Computed values

1. ZrTaNb2Co2 in Fmm2: r2SCAN meta-GGA elastic shear modulus 48 GPa, modulus of elasticity 132 GPa
2. ArK₂Te in Fm3̄m: r²SCAN+rVV10 ΔHf -0.9 eV atom⁻¹
3. Rb₂Sr₂W₂O₉ in P3̄m1: r²SCANh ΔHf -2.6 eV atom⁻¹
4. Sr₄CaPtHg₂ in Fmmm: r2SCAN meta-GGA net magnetic moment μ 0.0 μB per atom
5. Mg2NiFeO4 in Cc: PBE+U crystallographic density Dx 4.79 g cm⁻³
6. RbTiF₅ in Imma: r²SCAN+U mean atomic volume 16 Å^3/atom
7. La₃SbSe₃ in R3c, pair: Sb Se: a learned potential, in random cells that it relaxed and DFT didn't MLFF-predicted energy of ordering for MLFF-relaxed structures not relaxed in DFT 4 meV atom⁻¹
8. Ba2NBr in R-3m: HSEsol calculated direct gap Eg^dir 1.80 eV, crystallographic density Dx 5.43 g cm⁻³
9. Sr₂BeP₂ in Cmc2₁: HSE06 hybrid DFT mean atomic volume 25 Å^3/atom
10. MgBeH₄ in I4̄: HSE06 hybrid DFT net magnetic moment μ 0.0 μB per atom
11. HgCmF₅ in P6₃/mmc: r2SCAN meta-GGA (remark: the magnetic order is undecided) site magnetic moment (max.) 6.47 μB, μ_0M_s 0.85 T, E(lowest non-FM order) − E(FM) 0.0 meV per magnetic atom
12. CaMn2As2 in P-3m1: r2SCAN meta-GGA mean atomic volume 22 Å^3/atom
13. Tl2BaSnTe4 in I-42m: r2SCAN meta-GGA electronic part of the relative permittivity at the r²SCAN level 10.89
14. BaTi₂SnO₆ in I4mm: r2SCAN meta-GGA mean atomic volume 14 Å^3/atom
15. Tl₃CrCl₅ in P4/mbm: r²SCAN+U+rVV10 crystallographic density Dx 5.61 g cm⁻³, formation energy ΔEcp relative to the most competing phases 38 meV atom⁻¹
16. LaAsO₃ in Pnma: HSE06 hybrid DFT calculated direct gap Eg^dir 4.34 eV